compound, case, theory, remark, result
"2×1-reconstructed Si(001), otherwise H-terminated", "reaction CH3* + H* → CH4(g) (recombinative desorption) at neighbouring atoms of two dimers in one row (Ge-CH3 and Ge-H), cell cross-section 2.36 nm² parallel to the surface", RPBE//r²SCAN+rVV10, "not checked against measurements; a state with two lone dangling bonds may have a lower, spin-polarized form", "reaction energy with products at infinite separation 0.87 eV; reaction energy ΔE before by-product desorption, products adsorbed 0.96 eV; energy required to desorb the gaseous product -0.09 eV"
SiH₂I₂* dissociation to SiHI₂* and H* on the Ni/Si-terminated NiSi(111) surface with 2.6 preadsorbed Si atoms per nm², 1.16 nm² of surface per periodic cell, optB88-vdW//rev-vdW-DF2, not checked against measurements, reaction energy with each species adsorbed separately -0.70 eV
the reaction CH3NH* → CH3N* + H* on Co(0001), -, rev-vdW-DF2, not checked against measurements, reaction energy with each species adsorbed separately -0.68 eV
β-Si3N4(0001) with 6.0 NH2 and 6.0 NH per nm², "etch step (*N)SiF3 + H2O(g) + H2O(g) → *NH + H2O(g) + SiF3(OH)(g) (H2O breaking the last Si-N back bond, with a second H2O as the proton's relay; once the site has reacted with 2 HF; the site also has a dative bond), 1.50 nm² cell", HSE06-D3(BJ)//r²SCAN+rVV10, not checked against measurements; other bonds change too; the by-product is still bonded; the reference surface relaxed to a lower form, "ΔE_rxn (separated reactants → adsorbed products, before desorption) -1.53 eV; total desorption energy of both gaseous products 1.38 eV"
reaction AlCpCl2* → AlCpCl* + Cl* on Al/Co-terminated CoAl(110), -, rev-vdW-DF2, this method puts whole depositions too far uphill, reaction energy with each species adsorbed separately -0.15 eV
"loss of one O atom from adsorbed CCCHO to the Cu(111) surface, leaving CHCC* and O*", -, optB88-vdW//rev-vdW-DF2, not checked against measurements, reaction energy with each species adsorbed separately 0.79 eV
splitting of an adsorbed N2H4 molecule into 2 NH2 adspecies on Ru(0001), -, RPBE//rev-vdW-DF2, not checked against measurements, reaction energy with each species adsorbed separately -1.59 eV
step in which adsorbed CH₃N(CH)CH₃ and adsorbed O react to give adsorbed CH₃N(C)CH₃ and adsorbed OH on W(110), -, rev-vdW-DF2, not checked against measurements, reaction energy with each species adsorbed separately 0.70 eV
"methylated amorphous SiO2 (a model of SiOCH), with 2.8 Si-CH3 and 1.4 OH per nm², carrying the product of O-H* + Ru(cymene)(chd) → O-Ru(cymene)(chd·H)*", "reaction Ru(cymene)(chd·H)* + H2 → RuH(cymene)* + chd·H2, 1.45 nm² cell", rev-vdW-DF2//r²SCAN+rVV10, not checked against measurements; one patch of a glass that a learned potential made; the slab may have a lower form, "reaction energy before product desorption, relative to the separated reactants 0.05 eV; reaction energy including product desorption, relative to the separated reactants 0.42 eV; energy of desorption of the volatile product 0.38 eV"
MoO(CH₃)Cl₃* → MoOCl₃* + CH₃* on Mo(321), -, rev-vdW-DF2, this method puts whole depositions too far uphill, reaction energy with each species adsorbed separately -1.08 eV
the reaction C2H4* → CH2CH* + H* on Al/Sc-terminated Al3Sc(111) precovered with 13.8 N per nm², 1.16 nm² cell, RPBE//rev-vdW-DF2, "not checked against measurements; the surface itself rearranges; the layer rearranges into a lower form than its reference; the layer rearranges into a higher form than its reference, and a lower one may exist; the layer has a lower arrangement that the search missed; the layer is metastable", reaction energy with each species adsorbed separately -0.26 eV
"cleavage of adsorbed SiI₂N(C(CH₃)(NCH₃))(CH₃) into surface-bound N,N'-dimethylacetamidinate and SiI₂ on the nickel-terminated (100) face of delta-Ni₂Si (axes chosen so that b < a < c)", "Me-amd: N,N'-dimethylacetamidinate", r²SCAN+rVV10//rev-vdW-DF2, not checked against measurements; a bond is so stretched that an adsorbate may be little more than its pieces, reaction energy with each species adsorbed separately -0.44 eV
"H-covered Si(001)-2×1, strained by +3.0% in its plane", "reaction H* + H* → H2(g) (recombinative desorption) with one atom from each of two neighbouring top atoms that aren't dimerised (SiH-H and SiH-H), 2.51 nm² cell", RPBE//r²SCAN+rVV10, not checked against measurements, "reaction energy with products at infinite separation 0.00 eV; reaction energy ΔE before by-product desorption, products adsorbed -0.01 eV; energy required to desorb the gaseous product 0.00 eV"
the reaction cyclo[CCHCHCHCH]* → CHCHCHCHC* on Ir(111), -, r²SCAN+rVV10//rev-vdW-DF2, not checked against measurements, reaction energy with each species adsorbed separately -0.87 eV
reaction MoI* + H* → Mo* + HI* on Mo/N-terminated β-Mo2N(001), -, rev-vdW-DF2, this method puts whole depositions too far uphill, reaction energy with each species adsorbed separately 2.21 eV
reaction Al(C2H5)3* + Ti(N(CH3)2)2Cl2* → Al(C2H5)3Cl* + Ti(N(CH3)2)2Cl* on Al-terminated γ-TiAl(110), -, r²SCAN+rVV10//rev-vdW-DF2, this method puts whole depositions too far uphill; the slab's lower magnetic state isn't used, reaction energy with each species adsorbed separately 0.42 eV
step in which adsorbed CH₃N(CH₂)CH₂CH(CH₃)O and adsorbed O react to give adsorbed CH₃N(CH)CH₂CH(CH₃)O and adsorbed OH on Ni(111), -, RPBE//rev-vdW-DF2, not checked against measurements, reaction energy with each species adsorbed separately 0.01 eV
the reaction CC(O)CC(CF3)O* → CC(O)CC(CF2)O* + F* on Al-terminated θ-CuAl2(001), -, optB88-vdW//rev-vdW-DF2, not checked against measurements; the surface itself rearranges, reaction energy with each species adsorbed separately -1.69 eV
the reaction SiCl* → Cl* + Si* on Si-terminated C49-TiSi2(021) (axes a < c < b), -, RPBE//rev-vdW-DF2, not checked against measurements, reaction energy with each species adsorbed separately 0.05 eV
CF₃CO* → CF₃* + CO* on Rh(111) precovered with 4.0 N atoms/nm², 1.01 nm² of surface per periodic cell, r²SCAN+rVV10//rev-vdW-DF2, not checked against measurements; the slab's lower magnetic state isn't used, reaction energy with each species adsorbed separately -0.88 eV
otherwise H-terminated Ge(110), "reaction SiH2(g) → SiH2* (addition to dangling bonds; the Si atom bridges the two sites) at two bonded surface atoms (bare Ge and bare Ge), cell cross-section 1.36 nm² parallel to the surface", rev-vdW-DF2//r²SCAN+rVV10, not checked against measurements; a structure isn't fully relaxed, reaction energy from separated reactants to product -2.28 eV
CH₃CH(CH₃)N* → CH₃C(CH₃)N* + H* on the Si-terminated NiSi₂(111) surface, -, rev-vdW-DF2, not checked against measurements, reaction energy with each species adsorbed separately -0.27 eV
amorphous HfO₂ with 6.7 OH per 100 Å² of surface, "reaction O-H* + Hf(NEtMe)4 → O-Hf(NEtMe)3* + HNEtMe (Hf(NEtMe)4 = tetrakis(ethylmethylamido)hafnium) at a full inhibitor layer of aniline (bound by aniline + OH* → C6H6N* + H2O; 4.2 per nm²), cell footprint 1.19 nm²", r²SCAN+rVV10, "not checked against measurements; a surface atom is drawn up, over an unknown barrier; one patch of a glass that a learned potential made", "reaction energy before product desorption, relative to the separated reactants 0.05 eV; reaction energy including product desorption, relative to the separated reactants 0.54 eV"
reaction Al(N(CH3)2)2(CH3)* → Al(N(CH3)2)2* + CH3* on Al-terminated Al3Ta(110), -, r²SCAN+rVV10//rev-vdW-DF2, this method puts whole depositions too far uphill, reaction energy with each species adsorbed separately 0.76 eV